Simulation summary

At the GGA-PBEsol level, a neutral Zr vacancy (6-fold site) in Zr2Mo2C3 (space group R3m) (28-atom cell, from the pure elements) shows a formation energy of 5.02 eV.

At the optB88-vdW level, a neutral vacant Se site (site 5 of 9) in Hf4TaSSe9 (space group P1) (30-atom cell, chemical potentials of the pure elements) (remark: doubtful: it includes the strain energy of another functional's geometry) shows a formation energy of 3.42 eV.

According to SOGGA, a neutral Se interstitial in HfPt4Se10 (space group P-3m1) (45-atom cell, from the pure elements) (remark: doubtful: it includes the strain energy of another functional's geometry) has a formation energy of 0.74 eV.

At the GGA-PBEsol level, a neutral vacant As site (site 2 of 2) in ordered InAs0.5Sb0.5 (space group P1) (32-atom cell, chemical potentials of the pure elements) shows a formation energy of 2.14 eV.

According to HSE, a neutral Zr-on-Hf antisite in Co6Hf2ZrSi6 (space group C2/m) (30-atom cell, from the pure elements) (remark: doubtful: it includes the strain energy of another functional's geometry) has a formation energy of -0.30 eV.

At the r²SCAN level, the neutral Cd self-interstitial in ordered Cd0.2Zn0.8S (space group Cm) (30-atom cell, chemical potentials of the pure elements) shows a formation energy of 3.95 eV.

At the PET-MAD-S 1.6 (machine-learned potential) level, a neutral vacant Hg site in Tl2HgSiSe4 (space group I-42m) (32-atom cell, chemical potentials of the pure elements) shows a formation energy of 1.68 eV.

According to PET-OMat-S (machine-learned potential), a neutral vacant vanadium site (8-fold site) in V3Au2 (space group I4/mmm) (supercell of 25 atoms, under gold-rich conditions) has a formation energy of 2.05 eV.

According to GGA-PBEsol, a neutral vacant Co site (site 1 of 3) in Co5PdNi6 (space group Cmmm) (36-atom cell, chemical potentials of the pure elements) has a formation energy of 1.89 eV.

According to rMS-RPBEl, a neutral Au antisite on the La site in La2Au6Al (space group P-3m1) (27-atom cell, chemical potentials of the pure elements) (remark: doubtful: it includes the strain energy of another functional's geometry) has a formation energy of 3.62 eV.

According to SOGGA11, a neutral vacant As site (next to 2 Nb and 4 Ta) in ordered Ta0.5Nb0.5As (space group Imm2) (-2.4% equibiaxial strain parallel to (001) ({001} of the underlying tetragonal lattice), 36-atom simulation cell, pure elements as reservoirs) has a formation energy of 3.72 eV.

At the GGA-PBEsol level, a neutral Si antisite on the Nb site in NbSi4C5 (space group I-4m2) (50-atom cell, chemical potentials of the pure elements) (remark: doubtful: the cells may differ in a second way, such as a distortion that only some of them made, so their differences needn't come from the stated change) shows a formation energy of -1.59 eV.